Formula, Symmetry, System, Theory, Remark, Substitution energy E_sub [eV]
ScInN2, No. 160, "point defect S_N (site 2 of 8), site fraction 1/24", r2SCAN+D3(BJ)-ATM, doubtful: the cell isn't fully relaxed, 0.78
Zn2SiO5, No. 8, "point defect Cu_Zn, site fraction 1/8", PBEsol, -, 2.45
ScCuGa2, No. 123, "point defect Zr_Sc, site fraction 1/8", r²SCAN, -, -0.18
CsCl-type IrAl, -, "point defect Ge_Ir, site fraction 1/16", HSE06, -, 4.10